orthorhombic TiZrN (space group No. 31), neutral Ti vacancy defect, pure-element reservoirs, 24-atom supercell / PBE / defect formation enthalpy ΔH_f: 3.58 eV
rhombohedral ordered Ge0.25Si0.75 (space group No. 160), neutral Si vacancy defect (next to 3 Ge and 1 Si), +1% biaxial strain in the (0001) plane (cubic {111}), 52-atom supercell, Si-rich conditions / MACE-MPA-0 (machine-learned potential) / defect formation enthalpy ΔH_f: 2.18 eV
W2Mo3N5 (space group P-6m2), neutral N vacancy (next to 6 Mo), 40-atom cell, from the pure elements / LAK (remark: doubtful: it includes the strain energy of another functional's geometry) / defect formation enthalpy ΔH_f: -0.13 eV
hexagonal SnAlCu2 (space group No. 187), neutral Cu-on-Sn antisite defect, pure-element reservoirs, 32-atom supercell / PBEsol (remark: doubtful) / defect formation enthalpy ΔH_f: 1.43 eV
trigonal SnZrS3Se (space group No. 156), neutral S vacancy defect (site 1 of 3), pure-element reservoirs, 24-atom supercell / PET-OMat-S+D3(BJ) (machine-learned potential) / defect formation enthalpy ΔH_f: 1.88 eV
tetragonal WNbTaC3 (space group No. 107), neutral Ta-on-Nb antisite defect, pure-element reservoirs, 30-atom supercell / LDA / defect formation enthalpy ΔH_f: -0.05 eV
In2NP (space group R3m), neutral N vacancy, 28-atom cell, from the pure elements / PBE / defect formation enthalpy ΔH_f: 0.24 eV
monoclinic ordered MgGe0.5Si0.5N2 (space group No. 7), neutral Si-on-Ge antisite defect, pure-element reservoirs, 32-atom supercell / PBEsol / defect formation enthalpy ΔH_f: -2.26 eV
tetragonal ordered GaSb0.5As0.5 (space group No. 115), neutral Sb vacancy defect, pure-element reservoirs, 32-atom supercell / LDA (remark: doubtful) / defect formation enthalpy ΔH_f: 2.72 eV
TiHfCN (space group R3m), neutral N vacancy, 28-atom cell, from the pure elements / optB88-vdW (remark: doubtful: it includes the strain energy of another functional's geometry) / defect formation enthalpy ΔH_f: 3.42 eV
monoclinic ordered ZnS0.2Se0.4Te0.4 (space group No. 8), neutral Zn vacancy defect (next to 4 Te), pure-element reservoirs, 30-atom supercell / r2SCAN+D3(BJ)-ATM (remark: doubtful: it includes the strain energy of another functional's geometry) / defect formation enthalpy ΔH_f: 1.93 eV
trigonal TiZrHfN3 (space group No. 156), neutral Zr vacancy defect, pure-element reservoirs, 24-atom supercell / r2SCAN / defect formation enthalpy ΔH_f: 2.35 eV
In7PAs6 (space group R3), neutral In vacancy (site 1 of 3), 28-atom cell, from the pure elements / revTPSS (remark: doubtful: it includes the strain energy of another functional's geometry) / defect formation enthalpy ΔH_f: 3.38 eV
rhombohedral BFO, neutral Fe vacancy defect, pure-element reservoirs, 30-atom supercell / PBEsol (remark: doubtful: it includes the strain energy of another functional's geometry) / defect formation enthalpy ΔH_f: 2.89 eV
orthorhombic SnZrS4 (space group No. 74), neutral H interstitial, pure-element reservoirs, 24-atom supercell / BLYP (remark: doubtful: it includes the strain energy of another functional's geometry) / defect formation enthalpy ΔH_f: 0.14 eV
tetragonal ordered BaHf0.5Zr0.5O3 (space group No. 123), neutral Li interstitial, pure-element reservoirs, 30-atom supercell / r2SCAN (remark: doubtful: it includes the strain energy of another functional's geometry) / defect formation enthalpy ΔH_f: 2.16 eV
GeC (space group R3m), neutral C vacancy (site 5 of 5), 30-atom cell, Ge-rich / LDA (remark: doubtful: it includes the strain energy of another functional's geometry) / defect formation enthalpy ΔH_f: 3.56 eV
m-hafnium dioxide, neutral Hf vacancy defect, 24-atom supercell, Hf-rich conditions / r2SCAN+D3(BJ) (remark: doubtful: it includes the strain energy of another functional's geometry) / defect formation enthalpy ΔH_f: 17.71 eV
rhombohedral ordered Hg0.5Zn0.5Se (space group No. 160), neutral Hg-on-Zn antisite defect, pure-element reservoirs, 28-atom supercell / LDA (remark: doubtful: it includes the strain energy of another functional's geometry) / defect formation enthalpy ΔH_f: 0.62 eV
molybdenite (molybdenum(IV) sulfide) (space group No. 194), neutral Mo vacancy defect, 24-atom supercell, S-rich conditions / rev-vdW-DF2 / defect formation enthalpy ΔH_f: 3.61 eV
WMoSe2Te2 (space group P-6m2), neutral H interstitial, 24-atom cell, from the pure elements / PET-OMat-S (machine-learned potential) (remark: doubtful: it includes the strain energy of another functional's geometry) / defect formation enthalpy ΔH_f: 0.22 eV
trigonal Zn2CdS3 (space group No. 156), neutral Zn vacancy defect (site 1 of 4), pure-element reservoirs, 36-atom supercell / PET-MAD-S 1.6 (machine-learned potential) / defect formation enthalpy ΔH_f: 4.36 eV
monoclinic Cd3S2Se (space group No. 8), neutral Cd vacancy defect (site 5 of 6), pure-element reservoirs, 36-atom supercell / SevenNet-0 (machine-learned potential) / defect formation enthalpy ΔH_f: 3.03 eV
cotunnite-type calcium hydride, neutral F interstitial, 24-atom supercell, Ca-rich conditions / r2SCAN (remark: doubtful: it includes the strain energy of another functional's geometry) / defect formation enthalpy ΔH_f: -3.26 eV
cubic ordered BaZr0.5Ti0.5O3 (space group No. 225), neutral Ba self-interstitial, pure-element reservoirs, 30-atom supercell / PBE (remark: doubtful: it includes the strain energy of another functional's geometry) / defect formation enthalpy ΔH_f: 13.75 eV
trigonal rubidium hexafluorostannate (space group No. 147), neutral F vacancy defect, pure-element reservoirs, 27-atom supercell / SevenNet-0 (machine-learned potential) / defect formation enthalpy ΔH_f: 3.94 eV
W4Se7Te (space group Cm), neutral W vacancy (site 1 of 4), 24-atom cell, from the pure elements / PET-OMAD-S+D3(BJ) (machine-learned potential) / defect formation enthalpy ΔH_f: 4.45 eV
trigonal ordered W0.5Mo0.5S1.75Te0.25 (space group No. 156), neutral Mo-on-W antisite defect (next to 6 S), pure-element reservoirs, 36-atom supercell / PET-OMat-S+D3(BJ) (machine-learned potential) / defect formation enthalpy ΔH_f: -0.17 eV
rock-salt ZnO (space group Fm-3m), neutral Zn vacancy, 54-atom cell, O-rich / r2SCAN / defect formation enthalpy ΔH_f: 1.40 eV
InGaAl2Sb4 (space group I-42m), neutral In-on-Al antisite, 32-atom cell, from the pure elements / PET-MAD-S 1.6 (machine-learned potential) / defect formation enthalpy ΔH_f: 0.09 eV
Pb7S2Te5 (space group C2/m), neutral Li interstitial, 42-atom cell, from the pure elements / PW91 (remark: doubtful: it includes the strain energy of another functional's geometry) / defect formation enthalpy ΔH_f: 0.04 eV
monoclinic ordered AlSb0.25P0.25As0.5 (space group No. 6), neutral Al vacancy defect (next to 3 As and 1 Sb), pure-element reservoirs, 32-atom supercell / PBE+D3(BJ) (remark: doubtful: it includes the strain energy of another functional's geometry) / defect formation enthalpy ΔH_f: 2.76 eV